DFT results

Task: estimate the r²SCAN+rVV10 result for a shorted metal-ferroelectric-metal structure of Pca2_1 Hf0.5Zr0.5O2(001) with Ir(111) as top and bottom electrodes (8 cation planes thick, ordered alloy, fcc Ir strained to fit the film, abrupt single-domain model, polarization counted from cubic fluorite, at the interface that the polarization points toward) (remark: not checked against measurements; the electrode is strained by up to 6.7%; the film reconstructed here).
Answer: areal density of Hf(film)–Ir(electrode) contacts 13.9 per nm², smallest interatomic separation between film-side Hf and electrode-side Ir 2.78 Å and average Hf(film)–Ir(electrode) bond length 3.17 Å